Calculated properties

Crystal & Symmetry & System & Functional & Remark & Result \\
\hline
trigonal Zr$_6$N & P$\bar{3}$1m & - & DFT-LDA & - & volume 19.4 Å³/atom \\
tetragonal W$_2$SO$_5$ & P4mm & +1% biaxial strain in the (110) plane & hybrid DFT (HSE06) & doubtful: two programs disagree under PBEsol & lattice constant c 5.805 Å; shortest distance from W to its first shell of neighbours 1.681 Å \\
rhombohedral LuInSe$_2$ & R3m & - & PET-OMAD-S (machine-learned potential) & - & volume 26.1 Å³/atom \\
tetragonal SrAl$_2$SnSi & I4mm & - & DFT (PBEsol) & - & density 4.198 g/cm³; mean distance to the nearest neighbour 2.769 Å; lattice constant a 4.315 Å; lattice constant c 12.25 Å; mean distance from the Al site to its 8 nearest neighbours 2.862 Å \\